Calculated properties

- hexagonal LiCdSb (P6_3mc): DFT-r2SCAN formation energy -0.43 eV per atom
- orthorhombic Cs2VF5 (Pnma): r2SCAN+U formation energy -3.20 eV per atom